| Formula | Case | Method | Remark | Result |
|---|---|---|---|---|
| the reaction Al(Me-amd)(CH3)* → Al(CH3)* + Me-amd* on Al-terminated NiAl(100) | Me-amd: N,N'-dimethylacetamidinate | optB88-vdW//rev-vdW-DF2 | this method puts whole depositions too far uphill | reaction energy (each species adsorbed separately) -0.20 eV |
| β-ZrF4(100) with one additional formula unit of ZrF4 | ligand transfer F* + SiCl4 → Cl* + SiFCl3, which hands Cl to the added Zr atom (originally bonded to 6 F; already with 2 Cl in place of as many F), simulation cell with a 1.54 nm² cross-section parallel to the surface | rev-vdW-DF2//r2SCAN+rVV10 | not checked against measurements; the product has a lower form | reaction energy (from the separated reactants to the separated products) 0.32 eV; desorption energy of the gaseous product 0.24 eV |